Formula; Case; Theory; Remark; Interatomic distance from Ta to each of its 3 nearest Si among the neighbours of Ta and of its original site [Å]; Ta–Si stretching force constant for the 3 nearest Si atoms among the neighbors of Ta and of its initial site [eV/Å²]; d(Ta–C) for the nearest C atom among the neighbours of Ta and of its original site [Å]; Longitudinal spring constant between tantalum and its nearest carbon atom among the neighbors of its relaxed and initial positions [eV/Å²]; d(Ta–C) for the 2nd–3rd closest C neighboring Ta or its starting site [Å]; Ta–C bond-stretching force constant k (2nd–3rd closest C among the neighbours of Ta and of its original site) [eV/Å²]
4H-SiC; Ta(C) center, 4H polytype, Ta displaced from the quasi-cubic C site, q = +1; DFT (PBEsol); from a small supercell, whose images affect the defect strongly; 2.30; 18.6; 2.35; 6.1; 2.36; 5.1